* MnFe2Al (space group I4/mmm, #139), neutral O interstitial (O_i), 32-atom cell: GGA-PBEsol total spin magnetic moment of the cell 0.003 μ_B, largest atomic spin magnetic moment 2.063 μ_B
* β-TiCl3, neutral Ti vacancy (V_Ti), 24-atom cell: LDA (remark: doubtful) total spin magnetic moment of the cell 0.000 μ_B
* YNbO4 (space group P21), neutral Nb vacancy, 24-atom cell: SCAN total spin magnetic moment of the cell 2.997 μ_B, largest atomic spin magnetic moment 0.605 μ_B
* matlockite-type SrFCl (space group P4/nmm), O substituting for F, 12.5% O: r²SCAN total spin magnetic moment of the cell 0.999 μ_B, largest atomic spin magnetic moment 0.694 μ_B